Simulation summary

* SiO₂ on InGaZnO₄ (both amorphous, model 2), model's only Zn atom bonded to three O in the amorphous InGaZnO4 in a stack: PBEsol on HSE06 geometries (remark: atoms' shifts narrowly missed their lab check; one small model of the interface) initial-state Zn 2p core-level shift relative to the mean line inside amorphous InGaZnO₄ 1.04 eV